First-principles data

HSE06 hybrid DFT gives a neutral Pd vacancy (site 3 of 3) in Pd2Au3Cu [C2/m] (36-atom cell) an electronic density of states near the Fermi level (within about 0.4 eV) of 0.255 states/eV per atom. HSE06 hybrid DFT gives F_N in pyrite-type GeN2 (6.25% F substitution) a calculated maximum gap around the Fermi energy of 3.554 eV and a calculated energy of the lowest unoccupied state relative to the highest occupied state of 3.554 eV. vdW-DF3-opt2 gives the (110) surface plane of Ta8Cr [I4/mmm] (d_slab = 20.6 Å) (remark: doubtful: it includes the strain energy of another functional's geometry) a surface energy per unit area of 2.60 J m⁻². DFT (PBEsol) gives MnIn [P4/mmm] an elastic stiffness constant C13 of 71.84 GPa, an elastic stiffness constant C33 of 130.2 GPa, an elastic stiffness constant C44 of 71.66 GPa, a maximum site-projected spin moment of 2.870 Bohr magnetons, a Hill-averaged Poisson ratio of 0.258 and a v_L (polycrystal) of 4.456 km s⁻¹. LC-ωPBE predicts that Li_Cu in H2CuSe2O6 [P2_1/c] (1/4 substitution) (remark: not the ground state; doubtful) has a calculated maximum gap around the Fermi energy of 5.305 eV. r2SCAN meta-GGA gives Cl_O (10-fold site) in SrUO4 [R-3m] (1/16 substitution) a calculated maximum gap around the Fermi energy of 1.923 eV and a calculated energy of the lowest unoccupied state relative to the highest occupied state of 0.117 eV. r2SCAN meta-GGA gives Ba_Sr (next to 4 Ag and 3 Ga) in Sr2AgGa [P2_1/m] (1/16 substitution) a substitution energy of 0.05 eV. optB88-vdW predicts that HfZrIrW3 [R3m] has an E_f of -0.32 eV/atom.